Simulation summary

Compound  Space group  System  Method  Remark  Formation energy [eV/atom]
YScInN3  P3m1, No. 156  -  DFT (PBEsol)  -  -1.2
Ga4Al2P3Sb3  P-4m2, No. 115  P-4m2 chemical order, 22% hetero-pairs  DFT (PBE)  -  -0.3
ordered Ge0.25Si0.75O2  P2/m, No. 10  -  DFT (PBE)  -  -2.3
SiPdGe  P4/nmm  -  DFT-LDA  doubtful: it includes the strain energy of another functional's geometry  0.0
ordered Mg0.75Hg0.25O  Cm, No. 8  -  DFT (PBEsol)  -  -2.1
Ba3CdF8  Pm-3m, No. 221  -  DFT (PBE)  -  -3.4
GaAl2P2As  Imm2, No. 44  -  DFT (PBE)  -  -0.5
AuInSeTe  P3m1, No. 156  -  SevenNet-l3i5 (machine-learned potential)  -  -0.2
CdMnSe2  R3m  -  PW91  -  -0.5
La5Bi3  P6_3/mcm, No. 193  -  revPBE  -  -0.8
CsZnVO4  Pna2_1, No. 33  -  PBE+U  -  -2.3
ordered PbZr0.5Ti0.5O3  Amm2, No. 38  -  DFT (PBE)  -  -2.4
C15 HfW2  Fd-3m  -  SevenNet-l3i5 (machine-learned potential)  -  -0.2
FeCoNi2B4  Pm, No. 6  -  DFT (PBE)  doubtful: it includes the strain energy of another functional's geometry  -0.3
Ca4Bi2PN  Amm2, No. 38  -  PET-MAD-S 1.6 (machine-learned potential)  -  -0.9
Ca2HfSnO6  Fm-3m  -  SevenNet-0 (machine-learned potential)  -  -2.7